Computed values

[ωB97X-D3(BJ)] gaseous PbH4⁻, doublet, anion of: lead tetrahydride (remark: the ion is at best metastable): distance from the Pb centre to the nearest ligand H atom = 1.834 Å, longest centre–ligand distance r_max(Pb–H) = 2.012 Å, minimum bond angle θ(H–Pb–H) = 97 degrees, max. bond angle H-Pb-H = 158 degrees